First-principles data

Calculations on Ti2Pt3 (Cmcm, orthorhombic) with PBEsol yield a density of states within about 0.2 eV of the Fermi level of 0.646 states/eV per atom.

With SCAN, we obtain for CdMoN2 (P63mc) a volume of 11.9 Å³/atom.

With r2SCAN+D3(BJ), we obtain for NbW2MoS8 (Pmm2) (+3.6% shear strain between [001] and [100]) a density of states within about 0.4 eV of the Fermi level of 0.266 states/eV per atom, an energy relative to the unstrained cell of 6.299 meV/atom and a shear stress of 3.096 GPa.

Calculations on La2NiCd4Ge2 (I4/mmm, tetragonal) with MACE-MPA-0 (machine-learned potential) yield an elastic constant C44 of 26.12 GPa, a Poisson's ratio (Hill average) of 0.263, a longitudinal speed of sound in a polycrystal of 3.529 km/s, a transverse speed of sound in a polycrystal of 2.001 km/s and an elastic Debye temperature of 229.1 K.